When H interstitial close to the Ge(110)/GeO2 interface (on the a-GeO2 side, 0.9 Å from interface 2, bonds to O: 1 at charge +1, 1 at charge -1) is calculated with HSE06 (remark: one site in one model; one charge is only metastable; the H stays a proton, with its electrons on the stack's own atoms; this method missed its lab check; includes rebonding), the vertical trap level E_T − E_V(Ge) for charge 0 → +1 is 0.22 eV, the E_relax after vertical transition (0 → +1) is 0.57 eV and the mass-weighted atomic displacement on charge capture or emission, ΔQ (+1/0) is 5.7 amu^½ Å.
When interstitial H near the interface of Al2O3 on Ge(001) (2.2 Å into the amorphous Al2O3 from interface 2, the lower (001) face of Ge against Al2O3, bonded to 1 O at charge +1, bonded to 1 O at charge -1) is calculated with HSE06 (remark: one site in one model; one charge is only metastable; the H stays a proton, with its electrons on the stack's own atoms; this method missed its lab check; includes rebonding), the vertical trap level E_T − E_V(Ge) for charge 0 → +1 is -0.01 eV, the E_relax after vertical transition (0 → +1) is 1.04 eV and the mass-weighted atomic displacement on charge capture or emission, ΔQ (+1/0) is 9.8 amu^½ Å.